Computed values

Compound & Symmetry & Case & Method & Remark & Result \\
\hline
Ba3Ca2Sr (110) & No. 123 & 9.9 Å slab & DFT (r2SCAN) & - & density of states within about 0.2 eV of the Fermi level 1.559 states/eV per atom \\
InMg2Ni3 (10-10) & No. 194 & 8.8 Å slab & DFT (PBEsol) & - & work function 3.9 eV \\
Te3Ti2 & No. 148 & neutral V_Ti (6-fold site), calculated in a cell of 30 atoms & DFT (r2SCAN) & - & mean outward shift of the defect site's first shell of neighbours -0.025 Å; largest shift of a host atom 0.085 Å \\
Sb3SiTi2 & No. 115 & - & hybrid DFT (HSE06) & - & density of states within about 0.4 eV of the Fermi level 0.313 states/eV per atom \\
As2In7P2Sb3 & No. 160 & - & r2SCAN+SOC & - & calculated gap between filled and empty levels 0.034 eV \\
lutetium(III) telluride & No. 148 & neutral Cu_i, calculated in a cell of 30 atoms & DFT (r2SCAN) & - & calculated widest gap near the Fermi level 1.067 eV; calculated gap between filled and empty levels 0.000 eV \\
Au3BaSi & No. 107 & Pt_Au (9-fold site), sublattice concentration 1/15 & DFT (PBEsol) & - & density of states within about 0.4 eV of the Fermi level 0.416 states/eV per atom \\
Ta3O7F & Cmmm & - & DFT (PBEsol) & - & volume 12 Å³ per atom \\
Pd3RhSc4 (110) & No. 123 & 6.8 Å slab & hybrid DFT (HSE06) & - & work function 3.7 eV \\
dititanium carbide & No. 141 & Sb_Ti, sublattice concentration 1/16 & hybrid DFT (HSE06) & - & density of states within about 0.4 eV of the Fermi level 0.360 states/eV per atom \\
Ni4Si2Zr3 & No. 189 & - & DFT (PBEsol) & - & density of states within about 0.2 eV of the Fermi level 0.903 states/eV per atom; shear modulus (Hill average) 70.70 GPa; Young's modulus (Hill average) 186.8 GPa; elastic constant C11 255.0 GPa; elastic constant C12 105.3 GPa; elastic constant C13 157.7 GPa \\
CoHfSi2Zr (100) & No. 119 & 3.8 Å slab & hybrid DFT (HSE06) & - & density of states within about 0.2 eV of the Fermi level 0.218 states/eV per atom; spin polarisation near the Fermi level 14.87 %; largest spin moment on one atom 1.635 μB \\
ordered In0.2Ga0.8As0.8Sb0.2 (010) & No. 8 & 6.2 Å slab & HISS & - & electron affinity 4.5 eV \\
ordered Hg0.2Zn0.8S0.6Se0.4 (100) & No. 44 & 7.9 Å slab & Stillinger-Weber (force field) & - & surface energy 1.0 J/m² \\
SeTi3 (010) & No. 63 & 14.1 Å slab & mBEEF & doubtful: it includes the strain energy of another functional's geometry & surface energy 2.0 J/m² \\
fcc cobalt & - & Ca_Co, sublattice concentration 1/27 & GAM & - & density of states within about 0.4 eV of the Fermi level 1.093 states/eV per atom; spin polarisation near the Fermi level -76.61 %; largest spin moment on one atom 1.895 μB \\